Ca2Zr3O8 (C2/m), (1 0 0) surface, d_slab = 15.7 Å / HSE06 / conduction band minimum below the vacuum level 0.66 eV
KLi2F3 (I4/mmm), (1 0 0) surface, d_slab = 7.5 Å / PBEsol / conduction band minimum below the vacuum level 0.99 eV
Tl2TiCl2Br4 (C2/m), (0 0 1) surface, d_slab = 11.7 Å / r²SCAN+rVV10+SOC / conduction band minimum below the vacuum level 5.02 eV
MgCd4Se2Te3 (Cm), (010) surface, 6.7 Å film / HISS / conduction band minimum below the vacuum level 3.51 eV
FeP4 (iron tetraphosphide), (110) slab, slab thickness of about 9 Å / PBEsol / conduction band minimum below the vacuum level 4.79 eV
Cs5HBr4 (I4/mmm), (1 0 0) surface, d_slab = 10.1 Å / HISS+SOC / conduction band minimum below the vacuum level 1.13 eV
Ca2SnTe3 (P-3m1), (11-20) surface, d_slab = 11.1 Å / r2SCAN / conduction band minimum below the vacuum level 3.17 eV
ZrTiSnS6, two-dimensional crystal / r2SCAN / conduction band minimum below the vacuum level 5.96 eV
GaTaO4 (gallium tantalate) (Pna21), (0 1 0) surface, d_slab = 13.9 Å / HSE06 / conduction band minimum below the vacuum level 4.30 eV
CsI2Br (cesium bromodiiodide) (Pnma), (0 0 1) surface, d_slab = 4.8 Å / PBEsol / conduction band minimum below the vacuum level 3.81 eV
BaNiO2 (Cmcm), (1 0 0) surface, d_slab = 5.6 Å / GAM / conduction band minimum below the vacuum level 2.08 eV
Cu2InGaSe2Te2 (C2), (1 0 0) surface, d_slab = 14.7 Å / HISS+SOC / conduction band minimum below the vacuum level 3.59 eV
BeCu2Br4 (I-42m), (1 0 0) surface, d_slab = 14.0 Å / SCAN+rVV10 / conduction band minimum below the vacuum level 3.40 eV
ZrTiS4, two-dimensional crystal / PBEsol / conduction band minimum below the vacuum level 5.72 eV
Ba4SbBr5 (C2/m), (010) surface, 9.8 Å film / mBEEF / conduction band minimum below the vacuum level 2.50 eV
BaScAgS2Se (Cmcm), (1 1 0) surface, d_slab = 3.8 Å / r2SCAN / conduction band minimum below the vacuum level 3.30 eV
GeSi5C2 (P3m1), (11-20) surface, d_slab = 8.4 Å / BLYP / conduction band minimum below the vacuum level 4.25 eV
Sn2TeS6 (P-31m), two-dimensional crystal, 2 layers thick / TM / conduction band minimum below the vacuum level 4.85 eV
Sr3Si2As4 (C2/c), (001) surface, 12.4 Å film / mBEEF / conduction band minimum below the vacuum level 2.93 eV
Cu2SnBr6 (R-3), sheet, 3 layers / LDA / conduction band minimum below the vacuum level 5.71 eV
TlAuI6 (C2/m), (100) surface, 7.2 Å film / PBEsol / conduction band minimum below the vacuum level 5.59 eV
K2TeBr4I2 (C2/m), (0 0 1) surface, d_slab = 12.9 Å / GAM / conduction band minimum below the vacuum level 3.77 eV
Bi2Te3 (bismuth telluride), neutral vacancy on the bismuth sublattice (5-fold site) in a sheet, 30-atom host supercell / r2SCAN / conduction band minimum below the vacuum level 4.13 eV
K4AgCl5 (I4), (1 0 0) surface, d_slab = 4.8 Å / r²SCAN+D4 / conduction band minimum below the vacuum level 1.81 eV